First-principles data

DFT (r2SCAN) run on orthorhombic Ge1 N1 Ni2 Sr1 (Cmcm) finished: Ni magnetic moment = 0.35 μB, N magnetic moment = 0.29 μB
DFT (r2SCAN) run on hexagonal C2 Cu1 Hf4 In1 (P-6m2) finished: CIE L* = 70, CIELAB red-green coordinate a* = 10, yellowness (b*) = 0.00, C*ab = 10
DFT (r2SCAN) run on cubic In1 Ni4 Pt1 (F-43m) finished: Bader volume averaged over Ni sites = 10.9 Å3, Bader volume averaged over Pt sites = 18.6 Å3, Bader volume averaged over In sites = 13.9 Å3
r2SCAN+U run on cubic F3 In1 Mn1 (Pm-3m) finished: band gap pressure coefficient = -48.1 meV/GPa, computed derivative of the band gap with respect to ln V = 3.53 eV, logarithmic volume derivative of the magnetic moment = 0.07, incompressibility K = 73.5 GPa
DFT (r2SCAN) run on monoclinic As1 Cr2 Na2 S6 (C2/m) finished: me* at 5° from the (100) plane normal = 1.9 m₀, effective mass mn* for electrons 5° away from the c axis = 2.6 m₀, electron mass parallel to the b-axis = 2.7 m₀
DFT (r2SCAN) run on tetragonal Co1 Ge2 La1 Pd1 (I-4m2) finished: elastic modulus c11 = 191 GPa, elastic modulus c12 = 57.4 GPa, elastic modulus c13 = 78.4 GPa, elastic modulus c33 = 164 GPa, elastic modulus c44 = 71.8 GPa, elastic modulus c66 = 55.1 GPa
r2SCAN + SOC run on monoclinic Br6 In2 Pb1 Tl2 (C2/m) finished: valence-band spin splitting = 0.00 meV, linear-in-k valence-band spin-splitting parameter = 0.00 eV Å, CB spin splitting = 0.00 meV, CB spin-splitting coefficient α = 0.00 eV Å
DFT (r2SCAN) run on tetragonal Cr1 Ru2 V5 (I4/mmm) finished: plasma frequency ωp = 4.50 eV, root-mean-square Fermi velocity = 5.17 ×10⁵ m/s, figure of merit ρ0λ = 14.2 ×10⁻¹⁶ Ω m², lowest free-carrier plasma energy = 3.98 eV, maximum Drude plasma frequency = 4.73 eV, product of resistivity and electron mean free path along the most favourable axis = 13.1 ×10⁻¹⁶ Ω m²
hybrid DFT (HSE06) run on orthorhombic Ba2 Co1 F6 (Cmce) finished: computed band gap Eg = 5.21 eV
DFT (r2SCAN) run on monoclinic Bi1 Ca1 O3 (C2/c) finished: K0 = 121 GPa
DFT (r2SCAN) run on orthorhombic C1 Co2 P1 Y1 (Cmcm) finished: atomic volume = 12.5 Å³/atom
r2SCAN+rVV10 run on monoclinic Np1 Se4 Sr1 Tl2 (P2/m), recoil-free γ-ray resonance absorption by neptunium-237 finished: δ(Np) relative to NpAl2 = 1 mm/s
r2SCAN+rVV10 run on La4NSe2S (P2/m) finished: elastic modulus c46 = 23.9 GPa
DFT (r2SCAN) run on monoclinic Pt2 Sr2 Zn1 (C2/c) finished: real dielectric function ε1(633 nm) = -0.42, dielectric loss factor ε″ at 633 nm wavelength = 13
r2SCAN+rVV10 run on rhombohedral Pb2 S6 Sr1 U1 (R3) finished: U–S nearest-neighbor distance = 2.55 angstrom, Pb–S nearest-neighbor distance = 2.87 angstrom, Sr–S nearest-neighbor distance = 2.90 angstrom
DFT (r2SCAN) run on VW2Mo (F-43m) finished: imaginary part of the interband dielectric function at 3 eV = 21, imaginary part of the interband dielectric function at 5 eV = 26
DFT (r2SCAN) run on monoclinic Ag1 Au1 Sn3 (C2/c) finished: Au–Sn nearest-neighbor distance = 2.79 angstrom, Ag–Sn nearest-neighbor distance = 2.84 angstrom
DFT (r2SCAN) run on orthorhombic O4 Pu1 Zn1 (Pnc2) finished: net magnetic moment μ = 0.33 μB per atom
DFT (r2SCAN) run on monoclinic Ca1 Ge3 Se4 (Pm) finished: elastic modulus c11 = 53.5 GPa, elastic modulus c12 = 36.9 GPa, elastic modulus c13 = 6.3 GPa, elastic modulus c22 = 93.1 GPa, elastic modulus c23 = 10.2 GPa, elastic modulus c33 = 93.0 GPa
DFT (r2SCAN) run on tetragonal Rh3 Sc1 Ti2 (P4/mmm) finished: reflectance dip wavelength = 520 nm, reflectance at the dip = 42 %
DFT (r2SCAN) run on tetragonal Cr4 Mn1 V5 (P4/mmm) finished: imaginary part of the interband dielectric function at 3 eV = 33, imaginary part of the interband dielectric function at 5 eV = 9.3
hybrid DFT (HSE06) run on rhombohedral Ag3 O4 P1 (R3c) finished: computed smallest direct gap = 2.18 eV, computed energy gap including spin-orbit interaction = 2.01 eV
r2SCAN+rVV10 run on tetragonal Fe2 Se1 Te1 (P4mm) finished: heat of formation = -0.24 eV/atom
DFT (r2SCAN) run on tetragonal Al2 Au1 Ba1 In1 (I4mm) finished: Bader volume averaged over Ba sites = 26.6 Å3, Bader volume averaged over Au sites = 35.7 Å3, Bader volume averaged over In sites = 30.7 Å3, Bader volume averaged over Al sites = 14.8 Å3
DFT (r2SCAN) run on rhombohedral Ag2 La1 Mg1 (R-3m) finished: plasma frequency ωp = 4.96 eV, root-mean-square Fermi velocity = 5.33 ×10⁵ m/s, figure of merit ρ0λ = 11.7 ×10⁻¹⁶ Ω m², lowest free-carrier plasma energy = 3.51 eV, maximum Drude plasma frequency = 5.54 eV, product of resistivity and electron mean free path along the most favourable axis = 9.78 ×10⁻¹⁶ Ω m²
r2SCAN+rVV10 run on rhombohedral Cl6 K2 Pb1 Sn1 (R3) finished: per-atom electron population of the occupied K(3p) states = 6.0, centroid of the occupied K 3p PDOS (E_VBM = 0) = -12.60 eV, per-atom electron population of the occupied Pb(6s) states = 1.9, centroid of the occupied Pb 6s PDOS (E_VBM = 0) = -6.63 eV, per-atom electron population of the occupied Pb(6p) states = 1.3, per-atom electron population of the occupied Sn(5s) states = 1.9
r2SCAN+rVV10 run on Cs2S (Pnma) finished: EFG Vzz (S) = 0.80 ×10²¹ V/m², EFG asymmetry parameter η at the S site = 0.66, magnitude of CQ(S) = 1.34 MHz, S NQR frequency ν_NQR (highest line) = 0.718 MHz
r2SCAN+rVV10 run on monoclinic C10H8Er2N4O14S (C2/c) finished: per-atom electron population of the occupied N(2p) states = 3.6, centroid of the occupied N 2p PDOS (E_VBM = 0) = -4.82 eV, per-atom electron population of the occupied H(1s) states = 0.5, centroid of the occupied H 1s PDOS (E_VBM = 0) = -7.07 eV, per-atom electron population of the occupied S(3p) states = 1.2, centroid of the occupied S 3p PDOS (E_VBM = 0) = -6.43 eV
DFT (r2SCAN) run on Sr3IrO6 (P1) finished: rigidity modulus = 44.0 GPa, tensile modulus = 115 GPa, Poisson ratio = 0.31, volumetric mass density = 6.44 g/cm3, incompressibility K = 101 GPa, universal anisotropy factor AU = 0.38
DFT (r2SCAN) run on monoclinic B4 Ba5 F2 O12 Zn2 (C2/c) finished: atomic volume = 14.5 Å³/atom
r2SCAN+rVV10 run on monoclinic Na3 Sc1 Te6 Y2 (C2/m) finished: Bader volume averaged over Na sites = 10.0 Å3, Bader volume averaged over Y sites = 16.3 Å3, Bader volume averaged over Sc sites = 12.1 Å3, Bader volume averaged over Te sites = 48.0 Å3
r2SCAN+U run on rhombohedral Cr1 Lu1 O6 Sr3 (R-3c) finished: splitting between the top valence band and the next same-spin band = 0.00 eV